Computed values

Within DFT (PBEsol), Ag4Mg2Sr (I4/mmm) (+3% axial strain along [110] at fixed cross-section) (remark: doubtful) is found to have an electronic DOS in a window of about ±0.2 eV centered on the Fermi energy of 0.340 states/eV per atom.

Within r2SCAN meta-GGA, AlBiGaN (P3m1) (with the lattice vectors of GaAlNSb) is found to have an electronic DOS in a window of about ±0.2 eV centered on the Fermi energy of 0.365 states/eV per atom and an average vF of 5.196 10⁵ m/s.

Within r2SCAN meta-GGA, CoIn6 (P4/mmm) (+2% uniaxial strain along [100], other dimensions held) is found to have an electronic DOS in a window of about ±0.2 eV centered on the Fermi energy of 0.606 states/eV per atom, an energy difference ΔE with respect to the unstrained lattice of 2.804 meV atom⁻¹ and a tension-positive uniaxial stress of 1.800 GPa.

Cu3Pd3In2SnSb (Pm) (+0.5% biaxial strain in the (001) plane) was studied in BEEF-vdW, where its electronic DOS in a window of about ±0.2 eV centered on the Fermi energy equals 0.292 states/eV per atom.

Within DFT (PBEsol), Al2In3P5 (C2/m) (+2.4% (001) biaxial strain, out-of-plane dimension fixed) is found to have an electronic DOS in a window of about ±0.2 eV centered on the Fermi energy of 0.471 states/eV per atom, an energy difference ΔE with respect to the unstrained lattice of 13.02 meV atom⁻¹ and an average in-plane stress (tensile positive) of 4.402 GPa.

BiCu2In2Sb (P-4m2) (pressurized to 4 GPa) was studied in HSE06 hybrid DFT (remark: doubtful: the k-mesh, or the interpolation on it, may be too coarse), where its electronic DOS in a window of about ±0.2 eV centered on the Fermi energy equals 0.362 states/eV per atom.

Within HSE06+D3(BJ), Hf2Te6Ti (C2/m) (-1% (100) biaxial strain) is found to have an electronic DOS in a window of about ±0.2 eV centered on the Fermi energy of 0.149 states/eV per atom.

Within optB88-vdW+U+SOC, AlCaCu2 (R-3m) is found to have an electronic DOS in a window of about ±0.2 eV centered on the Fermi energy of 0.455 states/eV per atom.

Ir2Co3PtAl2 (Pmmm) (+1% biaxial strain in the (001) plane, other dimensions held) was studied in HISS, where its electronic DOS in a window of about ±0.2 eV centered on the Fermi energy equals 0.229 states/eV per atom, its spin polarization around the Fermi energy equals -22.27 % and its maximum spin magnetic moment on a single atom equals 2.199 μ_B.

Al2GeLa2Pb3 (P3m1) (+0.8% strain applied along the [11-20] axis) was studied in HSE06 hybrid DFT, where its electronic DOS in a window of about ±0.2 eV centered on the Fermi energy equals 0.419 states/eV per atom, its energy difference ΔE with respect to the unstrained lattice equals 0.356 meV atom⁻¹ and its tension-positive uniaxial stress equals 0.474 GPa.

AuIn5Sc (P4/mmm) (-2% strain applied along the [001] axis) was studied in WC, where its electronic DOS in a window of about ±0.2 eV centered on the Fermi energy equals 0.445 states/eV per atom.

NSiY3 (Pm-3m) (with the lattice vectors of Y3GeN) was studied in r2SCAN meta-GGA, where its electronic DOS in a window of about ±0.2 eV centered on the Fermi energy equals 0.537 states/eV per atom.

orthorhombic Cu2GeSe3 (Imm2) (+1.5% uniaxial strain along [010]) was studied in r2SCAN meta-GGA, where its electronic DOS in a window of about ±0.2 eV centered on the Fermi energy equals 0.126 states/eV per atom, its energy difference ΔE with respect to the unstrained lattice equals 1.230 meV atom⁻¹ and its tension-positive uniaxial stress equals 1.293 GPa.

Within DFT (PBEsol), AuGa2InP4 (P-42m) is found to have an electronic DOS in a window of about ±0.2 eV centered on the Fermi energy of 0.411 states/eV per atom.

L12-ordered Au3Cu was studied in WC (remark: doubtful), where its electronic DOS in a window of about ±0.2 eV centered on the Fermi energy equals 0.327 states/eV per atom.

T′-CuLa2O4 (I4/mmm) was studied in optB88-vdW+U, where its electronic DOS in a window of about ±0.2 eV centered on the Fermi energy equals 0.227 states/eV per atom.

Within HSE06 hybrid DFT, Ag4Se5Te (I4/m) is found to have an electronic DOS in a window of about ±0.2 eV centered on the Fermi energy of 0.425 states/eV per atom.

Cs2IrCl4IBr (I4mm) was studied in revTPSS, where its electronic DOS in a window of about ±0.2 eV centered on the Fermi energy equals 0.773 states/eV per atom and its spin polarization around the Fermi energy equals -81.21 %.

Within SCAN, Al5Ni3PtRu (P4mm) is found to have an electronic DOS in a window of about ±0.2 eV centered on the Fermi energy of 0.406 states/eV per atom.

Ag2BiIn5Ni2 (P3m1) (+3% (0001) biaxial strain, out-of-plane dimension fixed) was studied in HSE06 hybrid DFT, where its electronic DOS in a window of about ±0.2 eV centered on the Fermi energy equals 0.356 states/eV per atom, its energy difference ΔE with respect to the unstrained lattice equals 17.50 meV atom⁻¹ and its average in-plane stress (tensile positive) equals 4.162 GPa.

Within r²SCAN+rVV10, Co2NiSi3Ti3 (P3m1) is found to have an electronic DOS in a window of about ±0.2 eV centered on the Fermi energy of 0.605 states/eV per atom.

BiCuSn (R-3m) (pressurized to 3 GPa) was studied in DFT (PBEsol) (remark: doubtful), where its electronic DOS in a window of about ±0.2 eV centered on the Fermi energy equals 0.367 states/eV per atom.

Within r2SCAN meta-GGA, AsS2Sb3Se (Cm) (remark: doubtful) is found to have an electronic DOS in a window of about ±0.2 eV centered on the Fermi energy of 0.071 states/eV per atom.

Within r²SCAN+rVV10, Ca2GaPd6 (C2/m) (-1% strain applied along the [100] axis) is found to have an electronic DOS in a window of about ±0.2 eV centered on the Fermi energy of 0.334 states/eV per atom.

LiNiY (Pmma) was studied in HSE06 hybrid DFT, where its electronic DOS in a window of about ±0.2 eV centered on the Fermi energy equals 0.579 states/eV per atom.

Within OFR2, BiIn4 (P-3m1) is found to have an electronic DOS in a window of about ±0.2 eV centered on the Fermi energy of 0.421 states/eV per atom.

Within rMS-RPBEl, IrN (F-43m) is found to have an electronic DOS in a window of about ±0.2 eV centered on the Fermi energy of 0.606 states/eV per atom and an average vF of 5.754 10⁵ m/s.

Ag2Cu3PdSn2 (Pm) was studied in r2SCAN meta-GGA, where its electronic DOS in a window of about ±0.2 eV centered on the Fermi energy equals 0.307 states/eV per atom.

Within revTPSS, MgSc2Fe (P4/mmm) (+1% biaxial strain in the (001) plane) is found to have an electronic DOS in a window of about ±0.2 eV centered on the Fermi energy of 0.416 states/eV per atom, an energy difference ΔE with respect to the unstrained lattice of 1.398 meV atom⁻¹ and an average in-plane stress (tensile positive) of 1.505 GPa.

Within DFT (PBEsol), ScZr5 (Cm) (at 0.5 GPa) is found to have an electronic DOS in a window of about ±0.2 eV centered on the Fermi energy of 0.774 states/eV per atom.

Within DFT-LDA, PdPtSi2 (P4mm) is found to have an electronic DOS in a window of about ±0.2 eV centered on the Fermi energy of 0.195 states/eV per atom and an average vF of 7.265 10⁵ m/s.

Cu7Ni2 (Immm) was studied in HISS, where its electronic DOS in a window of about ±0.2 eV centered on the Fermi energy equals 0.321 states/eV per atom.